{"formula": "one N atom replacing one O atom in a-InGaZnO4 at a reduced density of 5.24 g/cm³", "case": "on a threefold O site with Ga (1.81, 1.85 Å) and Zn (2.01 Å) neighbors in the defect-free host, Fermi energy at the conduction band edge, with respect to ½N2 and ½O2", "xc": "HISS", "remark": "a learned potential made the glass; not checked against measurements, and a related check on crystals missed; one site in one model; may include the glass's own relaxation; includes a lasting rearrangement of the glass", "E_form, charge state -1 [eV]": 3.89}
{"formula": "non-polar Pbcn phase of HfO2 with 6.25% of the cations replaced by Al and 1.56% of the O sites vacant for charge compensation", "case": "εxx = εyy = +3% referred to the polar phase's (111) plane, this phase's own lowest-energy orientation, one SQS realization, Hf30Al2O63", "xc": "DFT (r2SCAN)", "remark": "not checked against measurements", "shortest pseudocubic lattice parameter [angstrom]": 4.992, "middle pseudocubic lattice parameter [angstrom]": 5.190, "longest pseudocubic lattice parameter [angstrom]": 5.578}
{"formula": "bare W(110) as against amorphous SiO2 with 4.1 × 10¹⁴ OH/cm²", "case": "initial uptake of WCl5 after the inhibitor aniline (100 Pa; a layer with a one-molecule gap in each cell wherever it stays), 10 Pa precursor partial pressure", "xc": "transition-state theory on r2SCAN+rVV10 (no better than guessing on published processes)", "remark": "this method missed its lab check on sticking probabilities; first steps on ideal surfaces, not a film's selectivity; one patch of a glass that a learned potential made; the slab has a lower form; this approach missed its lab check on selectivity; uptake on W(110) may be too high", "log10[uptake rate on W(110) / uptake rate on SiO2] at 250 °C": 0.1, "log10[uptake rate on W(110) / uptake rate on SiO2] at 400 °C": 0.7, "log10[uptake rate on W(110) / uptake rate on SiO2] at 550 °C": 1.2}
{"formula": "the reaction CHOH* → COH* + H* on Si-terminated PtSi(011) (axes b < a < c)", "xc": "rev-vdW-DF2", "TS C···H distance (bond cleavage) [angstrom]": 1.77, "magnitude of the TS imaginary frequency with the slab atoms held fixed [cm^-1]": 984, "Bader charge on the adsorbate in the transition state (net) [e]": -0.96, "ZPE correction to the forward barrier [eV]": -0.17}
{"formula": "La2Ni5C3", "sg": "P4/mbm", "case": "after r2SCAN structural relaxation", "xc": "DFT (r2SCAN)", "⟨vF⟩ [×10⁵ m/s]": 2.05}
{"formula": "thermal ALD of Rh on Rh(111) using sequential pulses of Rh(EtCp)(COD), O3 and H2", "case": "doses: 10 Pa for 2 s then 100 Pa for 10 s then 100 Pa for 10 s, with 5 s purges, cod: 1,5-cyclooctadiene", "xc": "a mean-field microkinetic model on RPBE//rev-vdW-DF2 (worse than guessing on published processes)", "remark": "this model missed its lab check; the model has no sink for the precursor's carbon, so any that stays limits growth; no growth of Rh; that may be false, as this functional puts deposition too far uphill", "net Rh GPC at 100 °C [atoms/nm²]": 0.00, "net Rh GPC at 200 °C [atoms/nm²]": 0.00, "net Rh GPC at 300 °C [atoms/nm²]": 0.00, "net Rh GPC at 400 °C [atoms/nm²]": -0.14}
{"formula": "aqueous cleavage of the Hf-O bond of Hf(OH)3-OZr(OH)3 (a cluster model of doped or mixed HfO2) by H2O2 (keeping its O-O bond)", "case": "microsolvated by 3 extra waters, 1 mol/L etchant, metal binds the entering ligand first", "xc": "ωB97M-V/SMD//B3LYP-D4", "remark": "this method missed its lab check; the change with temperature is unreliable; the metal has fewer neighbors than in many solids, so may react far more easily than its film; the metal may hold too few waters; ωB97M-V's barriers on metals are below measured ones; forms with a further bridge, which can be much lower, were left out", "ΔG‡(80 °C, largest rise from reactants or any earlier minimum) [kJ mol⁻¹]": 57.7, "per-bond log10 TST rate (rate in s⁻¹) for 1 M etchant at T = 80 °C": 4.3}
{"formula": "gaseous Mn(allyl)", "case": "name: (allyl)manganese", "xc": "ωB97X-D3(BJ)", "ZPVE [eV]": 1.865}
{"formula": "rock-salt GaN co-doped with 8.33 at.% Mg and 8.33 at.% Zr (cation basis)", "case": "fully relaxed, single Ga40Mg4Zr4N48 SQS", "xc": "DFT-PBEsol", "remark": "not checked against measurements", "a-axis lattice constant [angstrom]": 4.271}
{"formula": "a-In–Ga–Zn–O with cation ratio In:Ga:Zn = 2:1:2", "case": "Zn atom (neighbours O at 1.97, 1.99 and 1.99 Å; H at 1.86 Å; nearest metal Ga at 2.57 Å; 1.86 Å from the defect) at an O vacancy holding one H (charge 0; as H on metal; the missing O was bonded to 2 In and 2 Zn; nearest metals Zn at 1.9 Å, In at 2.1 Å, In at 2.3 Å, Zn at 2.4 Å and Ga at 2.7 Å)", "xc": "HSE06 on r2SCAN geometries", "remark": "not checked against measurements; a learned potential made the glass; it may ionize in a larger cell; the isotropic part lacks core polarization; this form is never the stable one in HSE06", "isotropic value of the ⁶⁷Zn hyperfine A tensor [MHz]": 33.0, "principal value of A(⁶⁷Zn) with the smallest magnitude [MHz]": 22.3, "principal value of A(⁶⁷Zn) with the second-largest magnitude [MHz]": 28.8, "⁶⁷Zn HFC tensor principal value of greatest magnitude [MHz]": 47.8}
{"formula": "copper", "sg": "Fm-3m", "case": "under uniaxial tension along [100], all other stress components relaxed", "xc": "DFT-PBEsol", "remark": "not checked against measurements; in r2SCAN an instability sets in before the peak", "critical engineering strain εc at peak tensile stress [%]": 37.5}
{"formula": "silicon", "sg": "Fd-3m", "case": "periodically ordered alloy containing 1 Te_Si per 16 Si lattice sites, neutral Si15Te supercell, space group F-43m, (111)[11-2] shear, all other stress components relaxed", "xc": "HSE06 on r2SCAN geometries", "remark": "on a coarse k-mesh that may miss the band edges", "bandgap between the highest occupied and lowest unoccupied states at the maximum of the r2SCAN stress–strain curve (zero if the guest species contributes free carriers) [eV]": 0.00}
{"formula": "rhombohedral yttrium oxyfluoride", "case": "B atom occupying a F lattice site", "xc": "DD-RSH-CAM", "remark": "the host's gap may be too wide", "E(4+/2+) - E_VBM [eV]": 5.56, "E_CBM - E(4+/2+) [eV]": 2.97, "E(0/2-) - E_VBM [eV]": 6.42, "E_CBM - E(0/2-) [eV]": 2.10}
{"formula": "gaseous VO2⁻", "case": "anion of: vanadium dioxide", "xc": "ωB97M-V//ωB97X-D3(BJ)", "ground-state spin multiplicity (2S + 1)": 3}
{"formula": "Si dangling bond (backed by two Ge and one O) with added F near the interface of HfO2/SiO2 on Si0.75Ge0.25(001) strained to Si", "case": "0.4 Å into Si0.75Ge0.25 from interface 4, bottom Si0.75Ge0.25 (001) face / SiO2", "xc": "DFT (r2SCAN)", "remark": "one site in one model; shallow levels aren't counted; a lower structure may be missing", "thermodynamically stable charge state for all Fermi levels in the Si0.75Ge0.25 gap [e]": 0.00}
{"formula": "ZrAl", "sg": "Cmcm", "case": "off-center C_Al", "xc": "DFT-PBEsol", "remark": "not checked against measurements", "relative formation energy of C (most stable site = 0) under extreme Zr-rich conditions, at which a native defect forms at no energy cost [eV]": 1.58, "relative formation energy of C (most stable site = 0) under extreme Al-rich conditions, at which a native defect forms at no energy cost [eV]": 2.72, "relative formation energy of C (most stable site = 0) at chemical potentials midway between the two limits [eV]": 2.15}